r²SCAN+rVV10 run on bare Mo(110), reaction Mo(cht)(CO)3 → Mo(cht)(CO)2* + CO* (Mo(cht)(CO)3 = tricarbonyl(cycloheptatriene)molybdenum) at a full inhibitor layer of trimethoxy(propyl)silane (bound by Si(nPr)(OMe)3 → SiC5H13O2* + CH2O* + ½ H2; 2.0 per nm²), less one molecule per cell,, 1.54 nm² cell (remark: not checked against measurements; the inhibitors move aside, over an unknown barrier) finished: reaction energy before product desorption, relative to the separated reactants = -5.96 eV
ωB97M-V//r²SCAN+rVV10 run on mono-H-terminated Si(100)-(2×1) (one H bonded to each dimer atom), etch step (*Si)SiCl3 + HCl(g) → *SiH + SiCl4(g) (HCl breaking the last Si-Si back bond; once the site has reacted with 2 HCl), A = 1.18 nm² per surface cell (remark: not checked against measurements; other bonds change too) finished: reaction energy ΔE = E(separated products) − E(separated reactants) = -0.85 eV, ΔE_rxn (separated reactants → adsorbed products, before desorption) = 0.48 eV
optB88-vdW//rev-vdW-DF2 run on CH2C(C)C(CH2)CH2* + O* → CH2C(C)C(CH)CH2* + OH* on Ru(10-15) (remark: not checked against measurements) finished: ΔE_rxn (species adsorbed separately) = 0.22 eV
RPBE//rev-vdW-DF2 run on the reaction CCHCHCHC* → CCHCHCC* + H* on Al/Ni-terminated NiAl(110) precovered with 8.5 O per nm², 0.94 nm² cell (remark: not checked against measurements; the layer rearranges into a higher form than its reference, and a lower one may exist) finished: ΔE_rxn (species adsorbed separately) = 1.59 eV
r²SCAN+rVV10//rev-vdW-DF2 run on reaction Ir(C2H4)2(Cp)* → Ir(C2H4)(Cp)* + C2H4* on Ir(111) (remark: this method puts whole depositions too far uphill) finished: ΔE_rxn (species adsorbed separately) = -2.86 eV
rev-vdW-DF2 run on RhH(PF3)3* dissociation to Rh(PF3)3* + H* at the (111) surface of rhodium (remark: this method puts whole depositions too far uphill; a bond is so stretched that an adsorbate may be little more than its pieces) finished: ΔE_rxn (species adsorbed separately) = -0.35 eV
r²SCAN+rVV10 run on amorphous HfO2 surface bearing 6.7 OH groups per nm², reaction O-[C3H9Si]* + HfCp(NMe2)3 → O-Hf(C5H5)(NMe2)2* + [C3H9Si]NMe2 (HfCp(NMe2)3 = (cyclopentadienyl)tris(dimethylamido)hafnium) at a full inhibitor layer of (dimethylamino)trimethylsilane (bound by SiMe3(NMe2) + H* → SiC3H9* + C2H7N; 2.5 per nm²), slab cell with a surface area of 1.19 nm² (remark: not checked against measurements; one patch of a glass that a learned potential made; other bonds change too; the separated products may be too high) finished: net reaction energy with reactants and products at infinite separation = -0.11 eV
rev-vdW-DF2//r²SCAN+rVV10 run on bare W(110) surface, reaction HfCl4 → HfCl3* + Cl* at a full inhibitor layer of dichlorodimethylsilane (bound by SiMe2Cl2 → SiC2H6* + 2 Cl*; 2.0 per nm²), slab cell with a surface area of 1.48 nm² (remark: not checked against measurements; the inhibitors move aside, over an unknown barrier) finished: reaction energy before product desorption, relative to the separated reactants = -0.69 eV
RPBE//rev-vdW-DF2 run on splitting of surface-bound SiCl2I into surface-bound SiCl2 and one iodine adatom on the silicon/titanium-terminated (131) face of C54 TiSi2 (a-axis shortest, c-axis longest) (remark: not checked against measurements) finished: ΔE_rxn (species adsorbed separately) = -0.97 eV
ωB97M-V//r²SCAN+rVV10 run on amorphous SiO2 surface bearing 4.1 OH groups per nm², reaction butanal → C4H8O* (in which the surface's O-Si bond parts), slab cell with a surface area of 1.45 nm² (remark: not checked against measurements; one patch of a glass that a learned potential made; the slab has a lower form) finished: reaction energy before product desorption, relative to the separated reactants = -1.54 eV
rev-vdW-DF2 run on elementary step CH2C(ads) → CH2(ads) + C(ads) on tetragonal MoSi2(112) with Si termination (remark: not checked against measurements; the surface itself rearranges) finished: ΔE_rxn (species adsorbed separately) = 0.84 eV
RPBE//rev-vdW-DF2 run on the reaction Ta(CH3OH)(NH2)* → Ta(NH2)* + CH3OH* on N-terminated ε-TaN(10-11) (remark: this method puts whole depositions too far uphill) finished: ΔE_rxn (species adsorbed separately) = -0.03 eV